First-principles data

NiCo$_4$Zr$_5$ in P4/mmm, bands: pbesol; PBEsol+Gutzwiller; m*/m$_{band}$ (Gutzwiller approximation): 1.18; Sommerfeld constant per mole of formula units from the Gutzwiller method: 28.9 mJ/(mol K²); RMS local magnetic moment along one axis on the most magnetic site (Gutzwiller approximation): 1.46 μB
Al$_3$Mn in I4/mmm; r2SCAN+Gutzwiller; m*/m$_{band}$ (Gutzwiller approximation): 1.20; Sommerfeld constant per mole of formula units from the Gutzwiller method: 15.4 mJ/(mol K²); RMS local magnetic moment along one axis on the most magnetic site (Gutzwiller approximation): 1.82 μB